First-principles data

Compound, Space group, Method, Mean separation ⟨d⟩ between sulfur and its 3 closest neighbors [Å], Mean separation ⟨d⟩ between tellurium and its 3 closest neighbors [Å]
Zr₂Ti₂Te₃Se₄S, #6, r2SCAN+D3(BJ), 2.489, 2.853